Computed values

DFT-PBEsol gives a neutral Pb vacancy (site 2 of 2) in Pb<sub>2</sub>NaCsBr<sub>6</sub> [No. 146] (40-atom simulation cell) (remark: doubtful) a total magnetic moment per cell of 0.395 Bohr magnetons and a largest local magnetic moment (spin contribution) of 0.043 Bohr magnetons.